Simulation summary

Task: estimate the r²SCAN+rVV10 result for orthorhombic SrZrO3(010) on hexagonal MoN(10-10) (remark: an idealized interface; this method failed its lab check).
Answer: frozen-ion inverse interfacial capacitance -0.5 m²/F and interface contribution to EOT (frozen ions) -0.2 Å

Q: What does HSE06 + SOC give for the GaP0.125As0.875/GaP0.5As0.5 heterojunction, coherently strained to (001)-oriented In0.0625Ga0.9375P?
A: The E_c(GaP0.5As0.5) - E_c(GaP0.125As0.875) is 0.014 eV, the E_v(GaP0.125As0.875) - E_v(GaP0.5As0.5) is 0.257 eV, the calculated bandgap of GaP0.125As0.875 is 1.602 eV and the calculated bandgap of GaP0.5As0.5 is 1.873 eV.